Computed values

Crystal & Case & Method & Remark & Activation free energy from the separated reactants to the first transition state (Ge–O bond formation) at 25 °C [kJ/mol] \\
\hline
aqueous reaction in which the HO$_{2}$⁻ anion oxidizes the germanium–silicon bond of the SiGe model cluster Ge(SiH$_{3}$)F$_{2}$-SiH$_{3}$ & 3 further explicit waters, etchant at 1 mol/L, multistep oxidation & ωB97M-V/C-PCM//B3LYP-D4 & this method missed its lab check; no saddle was found, so a constrained structure stands in for it & 16.2 \\